Compound  Space group  Theory  Density ρ [g/cm3]  Mean NN distance [Å]  Lattice parameter along the a axis [Å]  Mean distance between the indium site and the 16 closest atoms [Å]
ZrNi4In  F-43m  DFT (PBEsol)  9.200  2.551  6.828  2.862